{"compound": "ordered Mg0.5Zn0.25Cd0.25O", "space_group": "No. 1", "system": "P1 configuration", "method": "SevenNet-0 (machine-learned potential)", "shear modulus (Hill average) [GPa]": 57.48, "Young's modulus (Hill average) [GPa]": 152.6, "highest zone-centre vibration of the computed cell [cm⁻¹]": 524.7, "energy relative to the C2/m order [meV/atom]": 0.132, "Poisson's ratio (Hill average)": 0.327, "longitudinal speed of sound in a polycrystal [km/s]": 6.344}
{"compound": "Y6Co4AgAu", "space_group": "No. 139", "method": "r²SCAN", "remark": "doubtful", "shear modulus (Hill average) [GPa]": 38.65, "Young's modulus (Hill average) [GPa]": 99.33, "elastic constant C11 [GPa]": 127.4, "elastic constant C12 [GPa]": 42.06, "elastic constant C13 [GPa]": 57.33, "elastic constant C33 [GPa]": 125.4}
{"compound": "MnPtCoAl", "space_group": "F-43m", "method": "SevenNet-0 (machine-learned potential)", "shear modulus (Hill average) [GPa]": 17.97, "Young's modulus (Hill average) [GPa]": 52.18, "elastic constant C11 [GPa]": 183.0, "elastic constant C12 [GPa]": 181.3, "elastic constant C44 [GPa]": 55.99, "Poisson's ratio (Hill average)": 0.452}
{"compound": "Ba5Pt2Sn", "space_group": "No. 140", "method": "r²SCAN", "shear modulus (Hill average) [GPa]": 11.22, "Young's modulus (Hill average) [GPa]": 29.76, "elastic constant C11 [GPa]": 42.27, "elastic constant C12 [GPa]": 28.80, "elastic constant C13 [GPa]": 19.85, "elastic constant C33 [GPa]": 38.21}
{"compound": "Ba4Au2SbP", "space_group": "P2/m", "system": "on the lattice of Ba4Au2AsP", "method": "PET-OMat-S+D3(BJ) (machine-learned potential)", "shear modulus (Hill average) [GPa]": 12.39, "Young's modulus (Hill average) [GPa]": 32.63, "Poisson's ratio (Hill average)": 0.317, "longitudinal speed of sound in a polycrystal [km/s]": 2.731, "transverse speed of sound in a polycrystal [km/s]": 1.413, "elastic Debye temperature [K]": 141.8}
{"compound": "Al6N3As2Sb", "space_group": "No. 8", "method": "PET-MAD-S 1.6 (machine-learned potential)", "shear modulus (Hill average) [GPa]": 57.23, "Young's modulus (Hill average) [GPa]": 145.6, "Poisson's ratio (Hill average)": 0.272, "longitudinal speed of sound in a polycrystal [km/s]": 6.739, "transverse speed of sound in a polycrystal [km/s]": 3.772, "elastic Debye temperature [K]": 492.4}
{"compound": "VIr3Ga2", "space_group": "No. 123", "system": "at 5 gigapascals", "method": "SevenNet-l3i5 (machine-learned potential)", "shear modulus (Hill average) [GPa]": 46.34, "Young's modulus (Hill average) [GPa]": 131.1, "elastic constant C11 [GPa]": 342.2, "elastic constant C12 [GPa]": 194.7, "elastic constant C13 [GPa]": 227.2, "elastic constant C33 [GPa]": 326.2}
{"compound": "V2W4C3N3", "space_group": "No. 156", "method": "PET-OMat-S (machine-learned potential)", "shear modulus (Hill average) [GPa]": 207.9, "Young's modulus (Hill average) [GPa]": 519.9, "elastic constant C11 [GPa]": 634.6, "elastic constant C12 [GPa]": 192.3, "elastic constant C13 [GPa]": 180.5, "elastic constant C33 [GPa]": 755.1}
{"compound": "V2WGe2", "space_group": "No. 127", "method": "PET-OMat-S (machine-learned potential)", "shear modulus (Hill average) [GPa]": 60.51, "Young's modulus (Hill average) [GPa]": 163.4, "elastic constant C11 [GPa]": 247.2, "elastic constant C12 [GPa]": 207.1, "elastic constant C13 [GPa]": 135.4, "elastic constant C33 [GPa]": 214.9}
{"compound": "NbRuFeIn", "space_group": "No. 216", "method": "PET-OMat-S (machine-learned potential)", "shear modulus (Hill average) [GPa]": 84.26, "Young's modulus (Hill average) [GPa]": 220.8, "elastic constant C11 [GPa]": 291.4, "elastic constant C12 [GPa]": 145.4, "elastic constant C44 [GPa]": 92.75, "Poisson's ratio (Hill average)": 0.310}
{"compound": "MnCuGa2", "space_group": "P4/mmm", "method": "MACE-MPA-0 (machine-learned potential)", "shear modulus (Hill average) [GPa]": 34.43, "Young's modulus (Hill average) [GPa]": 93.38, "elastic constant C11 [GPa]": 165.8, "elastic constant C12 [GPa]": 53.11, "elastic constant C13 [GPa]": 101.0, "elastic constant C33 [GPa]": 137.3}
{"compound": "TiVIr6", "space_group": "No. 187", "method": "SevenNet-0 (machine-learned potential)", "shear modulus (Hill average) [GPa]": 68.69, "Young's modulus (Hill average) [GPa]": 190.9, "elastic constant C11 [GPa]": 375.8, "elastic constant C12 [GPa]": 241.3, "elastic constant C13 [GPa]": 233.1, "elastic constant C33 [GPa]": 434.5}
{"compound": "YPd5Se", "space_group": "P4/mmm", "method": "MACE-MPA-0 (machine-learned potential)", "shear modulus (Hill average) [GPa]": 35.47, "Young's modulus (Hill average) [GPa]": 96.38, "elastic constant C11 [GPa]": 146.2, "elastic constant C12 [GPa]": 96.76, "elastic constant C13 [GPa]": 92.81, "elastic constant C33 [GPa]": 168.2}
{"compound": "ZrCr6Ge6", "space_group": "P6/mmm", "method": "PET-OMat-S (machine-learned potential)", "shear modulus (Hill average) [GPa]": 102.1, "Young's modulus (Hill average) [GPa]": 252.2, "elastic constant C11 [GPa]": 276.5, "elastic constant C12 [GPa]": 88.89, "elastic constant C13 [GPa]": 88.90, "elastic constant C33 [GPa]": 350.5}
{"compound": "monoclinic Nb6C5", "space_group": "C2/m", "method": "SevenNet-l3i5 (machine-learned potential)", "shear modulus (Hill average) [GPa]": 124.8, "Young's modulus (Hill average) [GPa]": 317.7, "Poisson's ratio (Hill average)": 0.273, "longitudinal speed of sound in a polycrystal [km/s]": 7.298, "transverse speed of sound in a polycrystal [km/s]": 4.079, "elastic Debye temperature [K]": 583.6}
{"compound": "PbB2Te4", "space_group": "I422", "method": "MACE-MPA-0 (machine-learned potential)", "shear modulus (Hill average) [GPa]": 17.32, "Young's modulus (Hill average) [GPa]": 43.87, "elastic constant C11 [GPa]": 45.48, "elastic constant C12 [GPa]": 23.00, "elastic constant C13 [GPa]": 15.96, "elastic constant C33 [GPa]": 87.88}